formula & symmetry & case & method & average DOS within approximately ±0.4 eV of the Fermi level [states/eV per atom] \\
\hline
Ta2MoN3 & P-62m & neutral Mo vacancy, 36-atom cell & DFT-LDA & 0.298 \\
IrZr$_{3}$N & Cmcm & neutral N vacancy (V$_\text{N}$), 30-site supercell & MS0 & 0.640 \\
IrB (iridium monoboride) & P-6m2 & - & TM & 0.348 \\
In$_{3}$Cu$_{2}$ & P-3m1 & Sn atom occupying an In lattice site (Sn$_\text{In}$) (11-fold site), 1 of 18 replaced & HSE06 hybrid DFT & 0.286 \\